Simulation summary

Task: estimate the GGA-PBEsol result for the (100) surface of Sc2Mn2CSi2 (space group I4/mmm) (7.5 Å film).
Answer: net spin moment 0.2 μ_B/atom

Q: What does r2SCAN meta-GGA give for a neutral calcium-on-lanthanum antisite in CaLa2CoO6 (space group R-3) (30-atom cell) (remark: doubtful: the run may have ended in a false, metastable or unconverged electronic or spin state)?
A: The mean density of states in a window of roughly ±0.4 eV centred on E_F is 0.314 states/eV per atom, the spin polarization around the Fermi energy is -99.22 % and the highest spin magnetic moment among all atomic sites is 1.240 μB.

Task: estimate the GGA-PBEsol result for a neutral O interstitial in SnGe2Te3 (space group P3m1) (24-atom cell, from the pure elements) (remark: doubtful: it includes the strain energy of another functional's geometry).
Answer: formation enthalpy -0.7 eV

Task: estimate the r²SCAN+D3(BJ) result for a two-dimensional crystal of ZrSn2SSe5 (space group Cm) (2 layers).
Answer: VBM depth below vacuum 6.2 eV